Simulation summary

Crystal  Symmetry  System  Method  Cubic forces at classical thermal displacements percent of harmonic  Four phonon percent of heat carrying phonons scattering  Tunnelling percent of conductivity
SrHfTeO₆  P3̄1c  evaluated at temperature T = 300 K  DFT (r2SCAN)  14  5  4
Na₃BiO₄  P2/c  evaluated at temperature T = 300 K  DFT (r2SCAN)  18  11  10
Ba2MnTiO6  R-3m  at 300 K  r²SCAN+U  14  7  9
NiPt₃Si₄  P2₁/m  evaluated at temperature T = 300 K  DFT (r2SCAN)  18  8  4
GeSbTe₃  R3̄  evaluated at temperature T = 300 K  r²SCAN+rVV10  19  8  6
NaCrSeS  R3m  evaluated at temperature T = 300 K  DFT (r2SCAN)  18  10  1
La₂InGaO₆  P2₁/c  evaluated at temperature T = 600 K  DFT (r2SCAN)  22  11  29
PtGe₂  Pnnm  evaluated at temperature T = 300 K  DFT (r2SCAN)  20  6  1